First-principles data

Compound; Symmetry; Case; Functional; Remark; Result
clean Mo(110); -; "band of the antisymmetric C-H stretch of CH3 bonded to three Mo (the higher in wavenumber of 2 such; one mode per cell) at the reacting site before the step Me* + H* → CH4 (earlier: CH4 dissociates at a bond to H), 1.1 nm² surface cell"; DFT-PBEsol; such values missed their lab check in r2SCAN+rVV10; harmonic wavenumber 2757 cm-1
aqueous [Zn(C5H7NO4)(H2O)3]; -; "trigonal bipyramidal, singlet, ligand bound by 1 amine N and 1 carboxyl O; ligand, in any protonation state: L-glutamate"; ωB97M-V/SMD//B3LYP-D4 with no outer waters; -; "HOMO energy -9.786 eV; LUMO energy (may be a diffuse state) 0.432 eV; continuum solvation energy -363.7 kJ/mol; dipole moment 31.36 D"
I-terminated Ge(100)-(2×1) (one I per dimer atom); -; etch step (*Ge)2(*GeI)GeI + HI(g) → (*Ge)(*GeI)GeI2 + *GeH (HI breaking the Ge-Ge back bond), cell area 1.28 nm²; HSE06-D3(BJ)//r2SCAN+rVV10 with a ωB97M-V cluster correction; "r2SCAN+rVV10 missed its lab check on barriers; a higher saddle may lie on the way; a lower path may exist"; "activation barrier (from the adsorbed state) 2.88 eV; transition-state energy (relative to the separated reactants) 2.60 eV; reverse barrier 1.66 eV; overall barrier (largest rise from any state to a later one) 2.88 eV"
amorphous In-Ga-O with In:Ga = 1:5; -; "In atom (bonded to 6 O; 3.24 Å from the defect) at an O vacancy holding two H (charge +2; as one H on metal and a hydroxyl; the missing O was bonded to 3 Ga; nearest metals Ga at 1.8 Å, Ga at 2.1 Å, Ga at 2.1 Å, Ga at 3.1 Å and Ga at 3.6 Å)"; LAK on r2SCAN geometries; "such values missed their lab check, which had only other elements; a learned potential made the glass"; quadrupole coupling C_Q of ¹¹⁵In -313 MHz
wurtzite aluminum nitride; -; B-Sc pair (BAl–ScAl), charge 0, C1 symmetry, local vibrational mode: the 2nd highest of 2, mostly of atoms other than the defect's B, in a phonon gap; DFT (r2SCAN); its lab check passed, but had no case like this; "harmonic wavenumber 600 cm-1; harmonic wavenumber (¹⁰B in place of ¹¹B at the defect's B) 601 cm-1"
wurtzite Al0.86B0.14N(0001) film sandwiched between N-terminated NbN(111) electrodes under short-circuit conditions; -; 8 cation planes, ordered alloy with zigzag chains of the minority cation, rock-salt NbN strained to the film, single domain, planes counted from the interface the polarization points away from; r2SCAN+rVV10; "not checked against measurements; an electrode reconstructed; an interface reacted"; "out-of-plane polar cation-anion offset in cation plane 1 0.57 Å; out-of-plane polar cation-anion offset in cation plane 2 0.54 Å; out-of-plane polar cation-anion offset in cation plane 3 0.54 Å; out-of-plane polar cation-anion offset in cation plane 4 0.54 Å; out-of-plane polar cation-anion offset in cation plane 5 0.55 Å; out-of-plane polar cation-anion offset in cation plane 6 0.55 Å"
4H-silicon carbide; P63mc; S-vacancy pair (SC–VC), at two h-type C lattice sites, spin moment 1 μB in the +1 charge state and 0 μB in the 0 charge state; hybrid DFT (HSE06); such values missed their lab check; "relaxation energy (charge +1, from the geometry of charge 0) 0.51 eV; Huang Rhys factor (charge +1, from the geometry of charge 0) 12; effective phonon energy (charge +1, along the +1/0 configuration coordinate) 38 meV; relaxation energy (charge 0, from the geometry of charge +1) 0.54 eV; Huang Rhys factor (charge 0, from the geometry of charge +1) 11; effective phonon energy (charge 0, along the +1/0 configuration coordinate) 44 meV"
Ta–N bond-breaking step in wet etching of surface-oxidized tantalum nitride by aqueous HF with H3O⁺ (TaO(OH)2-NHTaO(OH)2 cluster); -; 1 M pre-complexed etchant, +3 explicit H2O, new metal-ligand bond forms first; ωB97M-V/SMD//B3LYP-D4; "this method missed its lab check; the metal has fewer neighbors than in many solids, so may react far more easily than its film; the metal may hold too few waters; ωB97M-V's barriers on metals are below measured ones; forms with a further bridge, which can be much lower, were left out"; "continuum solvation part of the Gibbs energy barrier at 25 °C -15.0 kJ/mol; zero-point part of the Gibbs energy barrier at 25 °C -5.1 kJ/mol; thermal enthalpy part of the Gibbs energy barrier at 25 °C -0.1 kJ/mol; entropic (-TΔS) part of the Gibbs energy barrier at 25 °C 0.1 kJ/mol"
amorphous In-Zn oxide (In:Zn = 1:3); -; "In atom (bonded to 6 O; to 5 O without the defect; 3.58 Å from the defect) at an O vacancy holding two H (charge 0; as two H on metals; the missing O was bonded to 3 In and 1 Zn; nearest metals In at 1.7 Å, Zn at 2.3 Å, In at 2.4 Å, In at 2.7 Å and In at 3.6 Å)"; DFT (r2SCAN); "not checked against measurements; a learned potential made the glass; with the core hole its sign may differ"; "initial-state In 1s binding-energy shift (relative to its element's mean in the defect-free film) -0.16 eV; initial-state In 1s binding-energy shift (relative to the same atom without the defect) -0.05 eV"
A-lanthanum oxide; -; Si-vacancy pair (SiLa–VLa), charge -1, spin 1/2, about C1 symmetry, nucleus: Si with 4 O at 1.63 to 1.68 Å and 1 La at 3.25 Å, part of the defect, 3.85 Å from the atom with the most spin; r2SCAN on HSE06 geometries; "this charge is never the stable one; the isotropic part lacks core polarization"; "isotropic ²⁹Si hyperfine coupling a 0.34 MHz; axial ²⁹Si hyperfine coupling b (A∥ = a + 2b) -0.24 MHz"
monoclinic gallium oxide; -; Hf-vacancy pair (HfGa–VO), on the 6-fold O-coordinated Ga site (mean Ga–O 2.00 Å) and the 4-fold Ga-coordinated O site (mean O–Ga 2.01 Å), magnetic moment 1 μB in the +2 charge state and 0 μB in the +1 state, metastable configuration for charges +2 and +1; HISS; "one charge is never the lowest (negative U); the pair isn't bound at some charges; such barriers missed their lab check, and real ones can be far lower"; Marcus capture barrier (electron capture at charge +2) 0.20 eV
hexagonal titanium; P63/mmc; dissolved Ru; DFT (r2SCAN); this method missed its lab check; equilibrium activation energy of diffusion as an interstitial, from its most stable site 1.57 eV
ordered Hf0.5Zr0.5O2; Pc; Sb dopant on a Hf site (SbHf), net magnetization 1 μB (q = 0), 0 μB (q = -1); DD-r2SCAN; "one charge is never the lowest (negative U); such values missed their lab check"; "relaxation energy (charge 0, from the geometry of charge -1) 1.20 eV; Huang Rhys factor (charge 0, from the geometry of charge -1) 26; effective phonon energy (charge 0, along the 0/-1 configuration coordinate) 41 meV; relaxation energy (charge -1, from the geometry of charge 0) 1.26 eV; Huang Rhys factor (charge -1, from the geometry of charge 0) 29; effective phonon energy (charge -1, along the 0/-1 configuration coordinate) 38 meV"
2H-MoS2; P63/mmc; N on S's site next to Ti on Mo's site, 2H polytype, at the measured lattice, charge -1, atom: Ti with 1 N at 1.97 Å and 5 S at 2.43 to 2.49 Å, part of the defect; r2SCAN ΔSCF; such values missed their lab check, which had only other elements; "core-level Ti 2p binding-energy shift (relative to Ti on Mo's site at charge -2) 0.66 eV; initial-state part of the Ti 2p shift (relative to Ti on Mo's site at charge -2) 0.66 eV; final-state (screening) part of the Ti 2p shift (relative to Ti on Mo's site at charge -2) 0.00 eV"
amorphous 2:3:1 indium-gallium-zinc oxide; -; "Zn atom (bonded to 5 O; 3.32 Å from the defect) at an O vacancy holding two H (charge 0; as two H on metals; the missing O was bonded to 1 In, 2 Ga and 1 Zn; nearest metals Ga at 2.0 Å, Ga at 2.2 Å, In at 2.3 Å, Zn at 2.8 Å and Ga at 3.4 Å)"; DFT (r2SCAN); "such values missed their lab check; a learned potential made the glass"; "quadrupole coupling C_Q of ⁶⁷Zn 20.4 MHz; field-gradient asymmetry η 0.58"
diamond cubic silicon; Fd-3m; Ge-Te pair (GeSi–TeSi), net magnetization 1 μB (q = +1), 0 μB (q = 0); hybrid DFT (HSE06); depends on the cell's size; "transition level above valence band (+1/0) 1.02 eV; transition level below conduction band (+1/0) 0.12 eV"
wurtzite gallium nitride; -; Cd-In pair (CdGa–InGa), charge +1, spin 1, about C1 symmetry, nucleus: N with 3 Ga at 1.93 to 1.95 Å and 1 Cd at 2.20 Å, 3.54 Å from the atom with the most spin; hybrid DFT (HSE06); -; "principal ¹⁴N hyperfine value (smallest in size) -2.01 MHz; principal ¹⁴N hyperfine value (middle in size) -3.27 MHz; principal ¹⁴N hyperfine value (largest in size) 26.8 MHz; core-polarization part of the isotropic ¹⁴N hyperfine coupling -10.7 MHz"
amorphous Ga-Zn-O with Ga:Zn = 2:1; -; "O atom (bonded to 2 Ga and 1 Zn; to 2 Ga and 2 Zn without the defect; 2.56 Å from the defect) at interstitial H (charge -1; as a hydroxyl; nearest metals Ga at 2.5 Å, Zn at 2.5 Å, Zn at 2.5 Å, Zn at 2.6 Å and Ga at 2.7 Å)"; DFT (r2SCAN); "such values missed their lab check; a learned potential made the glass; metals trap two of the electrons; includes a lasting rearrangement of the glass"; "quadrupole coupling C_Q of ¹⁷O 4.17 MHz; field-gradient asymmetry η 0.34"
dicobalt hexacarbonyl tert-butylacetylene adsorbed on bare Si0.5Ge0.5(100), with buckled dimers (p(2×2)); -; adsorbed without dissociation, 0.41/nm²; r2SCAN+rVV10; "this method missed its lab check; partly dissociated, with a bond stretched by over 18%; one random arrangement of the alloy"; adsorption energy (negative if bound) -2.80 eV
one Zr adatom on adsorbate-free anatase TiO2(101); -; -; r2SCAN+rVV10; "this method missed its lab check on metal adatoms; the adatom is metastable, as it's lower once it enters or rearranges the surface"; adsorption energy from the free atom (negative if bound) -6.169 eV
ferroelectric orthorhombic hafnium oxide; -; Al-Ti pair (AlHf–TiHf), charge 0, spin 1/2, about C1 symmetry, nucleus: Ti with 7 O at 1.84 to 2.70 Å, part of the defect, 2.7 Å from the atom with the most spin; r2SCAN on HSE06 geometries; "not checked against measurements; a lower, rearranged state exists; the electron may be partly the host's own"; quadrupole coupling eQVzz/h of ⁴⁷Ti 45.2 MHz
ligand-exchange pathway from BHCl2 + SiH4 to BH2Cl + SiH3Cl in the gas phase; -; -; ωB97M-V//ωB97X-D3(BJ); not checked against measurements; activation enthalpy at 298 K (from separated reactants, singlet path) 81.3 kJ/mol
amorphous Si28B24N54C8H10 cell representing SiBCN with 8 at.% H; -; reaction B-C + HBr → B-Br + H-C of one molecule with one B-C bond, at one 1.57 Å bond picked as typical, with the attacked B bonded to 2 N and 1 C, and the leaving C to 2 B and 2 Si at angles of 108°, 113° and 114° to the bond, in the product; r2SCAN+rVV10; the glass is a bond-switching model; "Bader charge of the attacked B 2.12 e; Bader charge of the leaving C -2.09 e; Bader charge of the molecule's Br -0.60 e; Bader charge of the transferred H -0.03 e"
clean Ru(0001); -; "band of the skeletal bend at N bonded to two C, Hf and Ru (the lower in wavenumber of 2 such; one mode per cell) at the reacting site after the step Hf(NMe2)4 → Hf(NMe2)3* + NMe2*, 1.0 nm² surface cell"; DFT-PBEsol; "not checked against measurements; the product may have lower forms"; infrared intensity (per cell, field normal to the surface) 0.4 km/mol
cubic gallium phosphide; -; Hg dopant on a Ga site (HgGa), charge 0, spin 1/2, about Cs symmetry, nucleus: P with 4 Ga at 2.36 to 2.37 Å, 3.76 Å from the atom with the most spin, mean of 2 alike; hybrid DFT (HSE06); "probably depends on the cell's size; sensitive to the k-mesh"; "net spin on the atom (in its Voronoi cell) 0.044 electrons; net s spin on the atom (in its PAW sphere) 0.001 electrons; net p spin on the atom (in its PAW sphere) 0.029 electrons"
gaseous Mn(SiH3)(CO)5⁺; -; doublet, cation of: pentacarbonyl(silyl)manganese; ωB97X-D3(BJ); -; "Mn-Si distance 2.648 Å; shortest Mn-C distance (center to ligand) 1.910 Å; longest Mn-C distance (center to ligand) 2.004 Å; smallest C-Mn-C angle 89 degrees; largest C-Mn-C angle 172 degrees; smallest C-Mn-Si angle 72 degrees"
bare bixbyite In2O3(111); -; "surface In atom (bonded to 5 O, and to N of the adsorbate; 1.2 Å below the adsorbate-free surface's top heavy atom) beside intact adsorbed SiMe3(NMe2), coverage 0.56 per nm²"; PBEsol ΔSCF on r2SCAN+rVV10 geometries; "its lab check passed, but had no case like this; its calibration, in a metal, may not carry over"; core-level In 3d5/2 binding energy (from the vacuum level of the adsorbate-free surface, calibrated to one measured line) 449.41 eV
Hf; P63/mmc; in shear on (0001) along [2-1-10], other stresses relaxed; DFT (r2SCAN); not checked against measurements; engineering shear strain at the peak stress 17.5 %
RhCl adsorbed on Al/Rh-terminated RhAl(110) precovered with 5.9 AlCl per nm²; -; 1.01 nm² cell; RPBE//rev-vdW-DF2; "the same calculation in rev-vdW-DF2 missed its lab check on clean surfaces; an adsorbed state may be short-lived"; "formation energy (against Rh(s), HCl(g) and H2(g)) -1.26 eV; change in adsorption energy from the clean surface (positive if weaker) -1.29 eV"
cubic cobalt monosilicide; P213; free-standing 0.62 nm thick (110) film, 12 layers, Si on both surfaces, cut plane 0.58 Å above the next Co/Si layer, 3.7 Cl per nm² as an ordered adlayer on the top surface; DFT (r2SCAN); "magnetic here, unlike the bulk, perhaps spuriously; functionals differ widely on its moments"; density of states at the Fermi level (per atom of the conductor) 0.182 states/(eV atom)
amorphous 1:3:2 indium-gallium-zinc oxide; -; "Zn atom (bonded to 3 O; to 4 O without the defect; 2.40 Å from the defect) at an O vacancy with one H 3.6 Å away (charge -1; as H on metal; the missing O was bonded to 1 Ga and 3 Zn; the metals nearest to the vacant site are Zn at 1.2 Å, Ga at 1.6 Å, Zn at 2.4 Å, Ga at 3.0 Å and Ga at 3.5 Å)"; LAK on r2SCAN geometries; "such values missed their lab check; a learned potential made the glass; metals trap two of the electrons, and in HSE06 such forms are almost never as stable as charge +1"; quadrupole coupling C_Q of ⁶⁷Zn 36.3 MHz
theta-Al2O3; C2/m; Mg on Al's site, charge +1, spin 1, on the Al site with 6 O at a mean 1.93 Å, about Cs symmetry, nucleus: O with 3 Al at 1.77 to 1.90 Å, 3.06 Å from the atom with the most spin; hybrid DFT (HSE06); -; net p spin on the atom (in its PAW sphere) 0.030 electrons